Simulation summary

r2SCAN run on Mg3RuPd2Sn3 [P-62m] finished: λ_dip (reflectance) = 580 nm, reflectance at the dip = 44 %
r2SCAN run on PtInBi [F-43m] finished: λ_dip (reflectance) = 410 nm, reflectance at the dip = 50 %
r2SCAN run on SnGe4Se5 [C2/m] finished: λ_dip (reflectance) = 420 nm, reflectance at the dip = 67 %
r2SCAN+rVV10 run on Ba2Ni2Ir [R-3m] finished: λ_dip (reflectance) = 490 nm, reflectance at the dip = 44 %
r2SCAN run on ZrTaNb [Imma] finished: λ_dip (reflectance) = 690 nm, reflectance at the dip = 56 %
r2SCAN run on Sc4HfGa5 [P4/mmm] finished: λ_dip (reflectance) = 610 nm, reflectance at the dip = 47 %
r2SCAN run on Y6Mg5In [Cmmm] finished: λ_dip (reflectance) = 490 nm, reflectance at the dip = 51 %
r2SCAN run on SrCaGe2 [Pmc21] finished: λ_dip (reflectance) = 430 nm, reflectance at the dip = 40 %
r2SCAN run on HfTiPd4Zn2 [P4/mmm] finished: λ_dip (reflectance) = 400 nm, reflectance at the dip = 39 %
r2SCAN run on Hf8C5N3 [R-3m] finished: λ_dip (reflectance) = 550 nm, reflectance at the dip = 21 %
r2SCAN run on LaYAl3 [Cmcm] finished: λ_dip (reflectance) = 520 nm, reflectance at the dip = 45 %
r2SCAN run on LaRuSi [P4/nmm] finished: λ_dip (reflectance) = 740 nm, reflectance at the dip = 42 %
r2SCAN run on TmNi2Al3 [P6/mmm] finished: λ_dip (reflectance) = 440 nm, reflectance at the dip = 41 %
r2SCAN run on Ti2Rh2Sn [P4/mbm] finished: λ_dip (reflectance) = 410 nm, reflectance at the dip = 52 %
r2SCAN run on Hf3S4 [Cmmm] finished: λ_dip (reflectance) = 400 nm, reflectance at the dip = 13 %
r2SCAN run on La6RhZn5 [Immm] finished: λ_dip (reflectance) = 660 nm, reflectance at the dip = 56 %